Simulation summary

Crystal; Space group; Case; Method; Result
WSSe; P3m1; chlorine incorporated on the sulfur sublattice (site 2 of 4), 1 in 12; r²SCAN+D3(BJ); "lattice constant a 3.236 Å; lattice constant c 25.51 Å; mean distance from the doped site to its 3 nearest neighbours 2.562 Å; change in volume per atom 0.379 %"
ScGe2SbS5; P3m1; isolated sheet, 2 layers; r²SCAN+rVV10; cleavage energy 0.44 J/m²
WMoSe4; Pmma; sheet, 2 layers; PBE+D3(BJ); cleavage energy 0.58 J/m²
RuNbO4; Cmmm; chlorine incorporated on the oxygen sublattice (next to 2 Nb and 1 Ru), 1 in 16; PBEsol; substitution energy 2.16 eV